Calculated properties

| compound | space group | system | method | V/N [A^3/atom] |
|---|---|---|---|---|
| Sr₂PtPd | Fm-3m, cubic | - | PET-OMAD-S (machine-learned potential) | 24 |
| CsNaMg₂P₂ | P4mm, tetragonal | - | LDA | 25 |
| Hf₂ZrS₄Te₂ | P3m1, trigonal | - | LDA | 23 |
| BaSr₄Te₅ | C2/m, monoclinic | - | MACE-MPA-0 (machine-learned potential) | 39 |
| ScInAlN₃ | P3m1, trigonal | - | PBEsol | 11 |
| Ti4Zn | I4/mmm | - | r²SCAN | 17 |
| HfPtS4 | P-3m1 | +1% biaxial strain in the (0001) plane | rVV10 | 21 |
| Au₅Ag | P2/m, monoclinic | - | r²SCAN | 17 |